We ran r²SCAN+SOC on a neutral aluminum vacancy (V_Al) (next to 8 Al, 2 Rh and 2 Ti) in orthorhombic TiRh2Al8 (space group #71) (33-atom simulation cell, with respect to the elemental phases) (remark: doubtful: it includes the strain energy of another functional's geometry) and found that its defect formation energy is 1.81 eV.